First-principles data

Formula & Symmetry & Functional & Result \\
\hline
monoclinic La$_6$C$_2$N & C2/m, No. 12 & r2SCAN+rVV10 & 5d-projected electron count per La site in the occupied bands 2.0; barycentre of the filled part of the La 5d band referenced to the Fermi energy -1.74 eV; 4f-projected electron count per La site in the occupied bands 0.2; barycentre of the filled part of the La 4f band referenced to the Fermi energy -1.83 eV; 2p-projected electron count per C site in the occupied bands 2.9; barycentre of the filled part of the C 2p band referenced to the Fermi energy -1.97 eV \\
orthorhombic Ca$_3$InSb$_2$N & Immm, No. 71 & r2SCAN+rVV10 & elastic constant C$_{11}$ 98.4 GPa; elastic constant C$_{12}$ 34.0 GPa; elastic constant C$_{13}$ 34.9 GPa; elastic constant C$_{22}$ 129 GPa; elastic constant C$_{23}$ 18.0 GPa; elastic constant C$_{33}$ 114 GPa \\
Au2InAl2 & P63/mmc & r²SCAN & reflectance dip wavelength 570 nm; dip reflectivity R$_{dip}$ 56 % \\
trigonal CsTlFe$_2$I$_8$ & P$\bar{3}$, No. 147 & HSE06 & calculated energy band gap 1.96 eV \\